Computed values

Task: estimate the PET-OMat-S (machine-learned potential) result for Ti substituting for Nb in NbC (space group I4/mmm) (under +0.75% of biaxial strain in the (001) plane, 1 in 16).
Answer: substitution energy -0.92 eV

Q: What does GGA-PBEsol give for Sc substituting for V (site 2 of 2) in V3CrO8 (space group Cmmm) (1 in 6)?
A: The substitution energy is -2.15 eV.

Q: What does DFT-LDA give for a tantalum-for-tungsten substitution (next to 5 S and 1 Te) in W4S5Te3 (space group Cm, no. 8) (1 in every 8 substituted) (remark: doubtful: it includes the strain energy of another functional's geometry)?
A: The substitution energy is -0.90 eV.

Q: What does DFT-LDA give for a bismuth-for-germanium substitution in β-Ge3N4 (space group P63/m, no. 176) (1 in every 12 substituted) (remark: doubtful: it includes the strain energy of another functional's geometry)?
A: The substitution energy is 4.71 eV.

Q: What does PET-OMat-S (machine-learned potential) give for Hf substituting for Ta in CaTaFe4 (space group F-43m) (1 in 4)?
A: The substitution energy is -0.54 eV.

Task: estimate the GGA-PBE result for Al substituting for Zn (site 5 of 5) in Mg2Zn5O7 (space group R3m) (1 in 15).
Answer: substitution energy -2.69 eV

Q: What does PBE+D3 give for Sn substituting for Ga in Ga4AsN3 (space group P-43m) (1 in 16) (remark: doubtful: it includes the strain energy of another functional's geometry)?
A: The substitution energy is 0.85 eV.

Task: estimate the rev-vdW-DF2 result for a manganese-for-titanium substitution in beta-TiCl3 (space group P63/mcm, no. 193) (1 in every 6 substituted).
Answer: substitution energy 2.14 eV

Task: estimate the GGA-PBEsol result for a nitrogen-for-oxygen substitution (next to 1 Si) in sillimanite (Al2SiO5) (space group Pnma, no. 62) (1 in every 20 substituted).
Answer: substitution energy 5.16 eV

Q: What does MACE-MPA-0 (machine-learned potential) give for a gallium-for-tin substitution in SnGe7 (space group Cm, no. 8) (1 in every 4 substituted)?
A: The substitution energy is -0.12 eV.

Task: estimate the MACE-MPA-0+D3(BJ) (machine-learned potential) result for As substituting for S (site 1 of 2) in In2SeS (space group R3m) (1 in 8).
Answer: substitution energy 1.45 eV

Task: estimate the GGA-PBEsol result for a zinc-for-lithium substitution in LiHS (space group Ama2, no. 40) (1 in every 16 substituted).
Answer: substitution energy 3.10 eV

Task: estimate the r²SCAN result for substitutional aluminum in diamond cubic Si (space group Fd-3m, no. 227) (1 in every 32 substituted) (remark: doubtful: it includes the strain energy of another functional's geometry).
Answer: substitution energy 0.90 eV

Q: What does r²SCAN give for a hafnium-for-magnesium substitution in C15 MgZn2 (1 in every 8 substituted)?
A: The substitution energy is -0.27 eV.

Task: estimate the LAK result for a gallium-for-boron substitution (next to 1 N) in B2NP (space group R3m, no. 160) (1 in every 26 substituted) (remark: doubtful: it includes the strain energy of another functional's geometry).
Answer: substitution energy 4.70 eV

Q: What does PBE+D3(BJ) give for a bismuth-for-sulfur substitution (site 2 of 2) in WSeS (space group P-6m2, no. 187) (1 in every 12 substituted)?
A: The substitution energy is 2.94 eV.